PET-OMat-S (machine-learned potential) run on cubic AlRhZrSr [F4̄3m, #216] finished: V/N = 20.0 Å3/atom
r²SCAN run on monoclinic Co₃TiLu₂ [P2/m, #10] (remark: doubtful) finished: net magnetization = 0.26 μB/atom
r2SCAN+SOC run on monoclinic Y₃GeTeSe [C2, #5] finished: V/N = 26.4 Å3/atom
PBEsol run on triclinic Cd₃ZnMg₂Se₄Te₂ [P1, #1] finished: aggregate shear-wave velocity V_S = 1.784 km s⁻¹, Debye temperature from elastic wave velocities = 195.8 K
LDA run on LaIrGe [P-6m2] finished: mean density of states in a window of roughly ±0.2 eV centred on E_F = 0.994 states/eV per atom, average Fermi velocity = 3.246 10⁵ m/s
mBEEF run on monoclinic Ca₄PSbBr₂ [P2/m, #10], keeping the Ca₄PAsBr₂ lattice finished: calculated energy gap = 1.28 eV
PBEsol run on tetragonal Ir₂YMg₂ [I4/mmm, #139], keeping the Mg₂YFe₂ lattice finished: lowest q = 0 optical phonon frequency ν_opt (minus sign if imaginary) = 51.82 cm^-1
optB86b-vdW run on rhombohedral PdRaCl₆ [R3̄m, #166] (remark: doubtful) finished: electron effective mass = 0.52 m₀